Calculated properties

rutile SnO2 [P42/mnm], Co on Sn's site, net spin 1 μB at charge 0 and 2 μB at charge -1, in a metastable form at charge -1; r2SCAN (remark: a lower electronic state was found; such values missed their lab check); relaxation energy (charge 0, from the geometry of charge -1): 0.78 eV; Huang Rhys factor (charge 0, from the geometry of charge -1): 14; effective phonon energy (charge 0, along the 0/-1 configuration coordinate): 48 meV; relaxation energy (charge -1, from the geometry of charge 0): 0.83 eV; Huang Rhys factor (charge -1, from the geometry of charge 0): 15; effective phonon energy (charge -1, along the 0/-1 configuration coordinate): 48 meV
monoclinic HfO2 [P21/c], N on O's site next to a vacancy of O, on the O site with 4 Hf neighbours at a mean 2.20 Å and the O site with 4 Hf neighbours at a mean 2.20 Å, net spin 0 μB at charge -1 and 1 μB at charge -2, in a metastable form at charge -2; HISS (remark: the pair isn't bound at some charges; such values missed their lab check); relaxation energy (charge -1, from the geometry of charge -2): 0.85 eV; Huang Rhys factor (charge -1, from the geometry of charge -2): 22; effective phonon energy (charge -1, along the -1/-2 configuration coordinate): 30 meV; effective phonon energy (charge -2, along the -1/-2 configuration coordinate): 29 meV
wurtzite aluminum nitride, Cr incorporated on the Al sublattice (Cr_Al), total magnetic moment 2 μB for q = +1 and 3 μB for q = 0; HSE06 (remark: such values missed their lab check); relaxation energy (charge +1, from the geometry of charge 0): 0.87 eV; Huang Rhys factor (charge +1, from the geometry of charge 0): 11; effective phonon energy (charge +1, along the +1/0 configuration coordinate): 74 meV; relaxation energy (charge 0, from the geometry of charge +1): 0.90 eV; Huang Rhys factor (charge 0, from the geometry of charge +1): 12; effective phonon energy (charge 0, along the +1/0 configuration coordinate): 71 meV
4H-silicon carbide [P63mc], Sc–Sc complex (Sc_Si–Sc_Si), both on k sites of Si, spin moment 0 μB in charge state 0 and 1 μB in charge state -1, metastable in charge state -1; DD-r²SCAN (remark: the spin is unsure; may be a broken-symmetry spin state; such values missed their lab check); relaxation energy (charge 0, from the geometry of charge -1): 0.37 eV; Huang Rhys factor (charge 0, from the geometry of charge -1): 6.6; effective phonon energy (charge 0, along the 0/-1 configuration coordinate): 48 meV; relaxation energy (charge -1, from the geometry of charge 0): 0.46 eV; Huang Rhys factor (charge -1, from the geometry of charge 0): 8.0; effective phonon energy (charge -1, along the 0/-1 configuration coordinate): 51 meV
tetragonal STO [I4/mcm], Mo incorporated on the Ti sublattice (Mo_Ti), total magnetic moment 1 μB for q = +1 and 2 μB for q = 0; DD-r²SCAN (remark: depends on the cell's size; may include a distortion of the host itself; such values missed their lab check); relaxation energy (charge +1, from the geometry of charge 0): 0.93 eV; Huang Rhys factor (charge +1, from the geometry of charge 0): 19; effective phonon energy (charge +1, along the +1/0 configuration coordinate): 40 meV; relaxation energy (charge 0, from the geometry of charge +1): 0.87 eV; Huang Rhys factor (charge 0, from the geometry of charge +1): 18; effective phonon energy (charge 0, along the +1/0 configuration coordinate): 40 meV
monoclinic zirconium dioxide, Pt incorporated on the Zr sublattice (Pt_Zr), total magnetic moment 2 μB for q = +2 and 1 μB for q = +1; HISS (remark: the same atoms are lower as another defect; such values missed their lab check); relaxation energy (charge +2, from the geometry of charge +1): 0.87 eV; Huang Rhys factor (charge +2, from the geometry of charge +1): 17; effective phonon energy (charge +2, along the +2/+1 configuration coordinate): 44 meV; relaxation energy (charge +1, from the geometry of charge +2): 0.94 eV; Huang Rhys factor (charge +1, from the geometry of charge +2): 19; effective phonon energy (charge +1, along the +2/+1 configuration coordinate): 42 meV
hexagonal lanthana, Ti incorporated on the La sublattice (Ti_La), M_tot = 1 μ_B at q = 0, M_tot = 0 μ_B at q = -1, metastable state at q = 0; HISS (remark: the spin is unsure; a lower electronic state was found; such values missed their lab check); relaxation energy (charge 0, from the geometry of charge -1): 1.27 eV; relaxation energy (charge -1, from the geometry of charge 0): 1.66 eV
wurtzite gallium nitride, Sc–F complex (Sc_Ga–F_N), total magnetic moment 0 μB for q = +2 and 1 μB for q = +1; DD-r²SCAN (remark: one charge is never the lowest (negative U); such values missed their lab check); relaxation energy (charge +2, from the geometry of charge +1): 1.55 eV
α-aluminum oxide [R-3c], W incorporated on the Al sublattice (W_Al), total magnetic moment 0 μB for q = -3 and 1 μB for q = -4; r2SCAN (remark: one charge is never the lowest (negative U); a lower electronic state was found; an unsure charge correction; a lower state was found; from an extrapolated curve; such values missed their lab check); relaxation energy (charge -4, from the geometry of charge -3): 3.05 eV
bixbyite In2O3 [Ia-3], Ir on In's site, on the In site with 6 O neighbours at a mean 2.18 Å, net spin 2 μB at charge +2 and 1 μB at charge +1; r2SCAN (remark: such values missed their lab check); relaxation energy (charge +2, from the geometry of charge +1): 0.58 eV; Huang Rhys factor (charge +2, from the geometry of charge +1): 12; effective phonon energy (charge +2, along the +2/+1 configuration coordinate): 39 meV; relaxation energy (charge +1, from the geometry of charge +2): 0.66 eV; Huang Rhys factor (charge +1, from the geometry of charge +2): 14; effective phonon energy (charge +1, along the +2/+1 configuration coordinate): 41 meV
ZnTe [F-43m], Ge on Zn's site, net spin 0 μB at charge +2 and 1 μB at charge +1; r2SCAN (remark: such values missed their lab check); relaxation energy (charge +2, from the geometry of charge +1): 0.26 eV; Huang Rhys factor (charge +2, from the geometry of charge +1): 17; effective phonon energy (charge +2, along the +2/+1 configuration coordinate): 14 meV; relaxation energy (charge +1, from the geometry of charge +2): 0.29 eV; Huang Rhys factor (charge +1, from the geometry of charge +2): 19; effective phonon energy (charge +1, along the +2/+1 configuration coordinate): 14 meV
beta-gallium(III) oxide [C2/m], P incorporated on the O sublattice (P_O), O site with Ga coordination number 4 and average bond distance 2.01 Å, supercell moment 0 μB for charge +5, 1 μB for charge +4; HISS (remark: it has rearranged away from the named sites; the same atoms are lower as another defect; one charge is never the lowest (negative U); an unsure charge correction; from an extrapolated curve; such values missed their lab check); relaxation energy (charge +4, from the geometry of charge +5): 1.93 eV; Huang Rhys factor (charge +4, from the geometry of charge +5): 47
rhombohedral LAO [R-3c], Sb incorporated on the Al sublattice (Sb_Al), total magnetic moment 0 μB for q = +2 and 1 μB for q = +1; r2SCAN (remark: one charge is never the lowest (negative U); from an extrapolated curve; such values missed their lab check); relaxation energy (charge +1, from the geometry of charge +2): 1.51 eV; Huang Rhys factor (charge +1, from the geometry of charge +2): 23
zincite (zinc oxide), Os incorporated on the Zn sublattice (Os_Zn), total magnetic moment 1 μB for q = +3 and 0 μB for q = +2; r2SCAN (remark: such values missed their lab check); relaxation energy (charge +3, from the geometry of charge +2): 0.69 eV; Huang Rhys factor (charge +3, from the geometry of charge +2): 20; effective phonon energy (charge +3, along the +3/+2 configuration coordinate): 29 meV; relaxation energy (charge +2, from the geometry of charge +3): 0.73 eV; Huang Rhys factor (charge +2, from the geometry of charge +3): 20; effective phonon energy (charge +2, along the +3/+2 configuration coordinate): 30 meV
diamond cubic Si [Fd-3m], Ga on Si's site next to interstitial Mn, net spin 5 μB at charge +1 and 4 μB at charge 0; r2SCAN (remark: such values missed their lab check); relaxation energy (charge +1, from the geometry of charge 0): 0.07 eV; Huang Rhys factor (charge +1, from the geometry of charge 0): 2.9; effective phonon energy (charge +1, along the +1/0 configuration coordinate): 23 meV; relaxation energy (charge 0, from the geometry of charge +1): 0.06 eV; Huang Rhys factor (charge 0, from the geometry of charge +1): 2.6; effective phonon energy (charge 0, along the +1/0 configuration coordinate): 23 meV
diamond-cubic germanium, substitutional Pd (Pd_Ge), total magnetic moment 1 μB for q = +1 and 0 μB for q = 0; DD-r²SCAN (remark: the spin is unsure; such values missed their lab check); relaxation energy (charge +1, from the geometry of charge 0): 0.09 eV; Huang Rhys factor (charge +1, from the geometry of charge 0): 13; effective phonon energy (charge +1, along the +1/0 configuration coordinate): 7 meV; relaxation energy (charge 0, from the geometry of charge +1): 0.10 eV; Huang Rhys factor (charge 0, from the geometry of charge +1): 11; effective phonon energy (charge 0, along the +1/0 configuration coordinate): 9 meV
beta-silicon nitride [P63/m], C–B complex (C_Si–B_Si), M_tot = 2 μ_B at q = +1, M_tot = 1 μ_B at q = 0, metastable state at q = +1; HISS (remark: such values missed their lab check); relaxation energy (charge +1, from the geometry of charge 0): 1.02 eV; Huang Rhys factor (charge +1, from the geometry of charge 0): 15; effective phonon energy (charge +1, along the +1/0 configuration coordinate): 59 meV; relaxation energy (charge 0, from the geometry of charge +1): 1.21 eV; Huang Rhys factor (charge 0, from the geometry of charge +1): 16; effective phonon energy (charge 0, along the +1/0 configuration coordinate): 70 meV
rutile (titanium dioxide), Rh incorporated on the Ti sublattice (Rh_Ti), net spin moment of 2 μB for the +1 charge state and 1 μB for the 0, metastable (not ground-state) structure at +1 and 0; DD-r²SCAN (remark: depends on the cell's size; such values missed their lab check); relaxation energy (charge +1, from the geometry of charge 0): 0.65 eV; Huang Rhys factor (charge +1, from the geometry of charge 0): 14; effective phonon energy (charge +1, along the +1/0 configuration coordinate): 35 meV; relaxation energy (charge 0, from the geometry of charge +1): 0.70 eV; Huang Rhys factor (charge 0, from the geometry of charge +1): 15; effective phonon energy (charge 0, along the +1/0 configuration coordinate): 35 meV
diamond (carbon), substitutional Na (Na_C), M_tot = 0 μ_B at q = +1, M_tot = 1 μ_B at q = 0, metastable state at q = 0; r2SCAN (remark: the spin is unsure; may be a broken-symmetry spin state; such values missed their lab check); relaxation energy (charge +1, from the geometry of charge 0): 0.15 eV; Huang Rhys factor (charge +1, from the geometry of charge 0): 4.4; effective phonon energy (charge +1, along the +1/0 configuration coordinate): 33 meV; relaxation energy (charge 0, from the geometry of charge +1): 0.11 eV; Huang Rhys factor (charge 0, from the geometry of charge +1): 3.7; effective phonon energy (charge 0, along the +1/0 configuration coordinate): 30 meV
zinc-blende ZnS, antisite S on the Zn sublattice (S_Zn), total magnetic moment 1 μB for q = +1 and 0 μB for q = 0; HSE06 (remark: such values missed their lab check); relaxation energy (charge +1, from the geometry of charge 0): 0.51 eV; Huang Rhys factor (charge +1, from the geometry of charge 0): 32; effective phonon energy (charge +1, along the +1/0 configuration coordinate): 14 meV; relaxation energy (charge 0, from the geometry of charge +1): 0.61 eV; Huang Rhys factor (charge 0, from the geometry of charge +1): 25; effective phonon energy (charge 0, along the +1/0 configuration coordinate): 22 meV
ordered Hf0.5Zr0.5O2 [Pc], vacancy–La complex (V_O–La_Zr), O position, neighbour shell 1 Hf + 2 Zr averaging 2.11 Å, spin moment 1 μB at q = +2, 0 μB at q = +1; DD-r²SCAN (remark: from an extrapolated curve; such values missed their lab check); relaxation energy (charge +2, from the geometry of charge +1): 1.14 eV; Huang Rhys factor (charge +2, from the geometry of charge +1): 33
2H-tungsten diselenide, Ti incorporated on the W sublattice (Ti_W), total magnetic moment 0 μB for q = 0 and 1 μB for q = -1; HISS (remark: the spin is unsure; such values missed their lab check); relaxation energy (charge 0, from the geometry of charge -1): 0.06 eV; Huang Rhys factor (charge 0, from the geometry of charge -1): 3.3; effective phonon energy (charge 0, along the 0/-1 configuration coordinate): 17 meV; relaxation energy (charge -1, from the geometry of charge 0): 0.07 eV; Huang Rhys factor (charge -1, from the geometry of charge 0): 3.8; effective phonon energy (charge -1, along the 0/-1 configuration coordinate): 17 meV
cubic yttria [Ia-3], Fe incorporated on the Y sublattice (Fe_Y), Y site with O coordination number 6 and average bond distance 2.28 Å, supercell moment 4 μB for charge +1, 5 μB for charge 0; DD-r²SCAN (remark: such values missed their lab check); relaxation energy (charge +1, from the geometry of charge 0): 0.99 eV; Huang Rhys factor (charge +1, from the geometry of charge 0): 22; effective phonon energy (charge +1, along the +1/0 configuration coordinate): 38 meV; relaxation energy (charge 0, from the geometry of charge +1): 1.31 eV; Huang Rhys factor (charge 0, from the geometry of charge +1): 31; effective phonon energy (charge 0, along the +1/0 configuration coordinate): 38 meV
zinc-blende gallium phosphide [F-43m], Ta incorporated on the Ga sublattice (Ta_Ga), total magnetic moment 2 μB for q = 0 and 1 μB for q = -1; HSE06 (remark: the spin is unsure; such values missed their lab check); relaxation energy (charge 0, from the geometry of charge -1): 0.08 eV; Huang Rhys factor (charge 0, from the geometry of charge -1): 3.0; effective phonon energy (charge 0, along the 0/-1 configuration coordinate): 23 meV; relaxation energy (charge -1, from the geometry of charge 0): 0.08 eV; Huang Rhys factor (charge -1, from the geometry of charge 0): 2.9; effective phonon energy (charge -1, along the 0/-1 configuration coordinate): 23 meV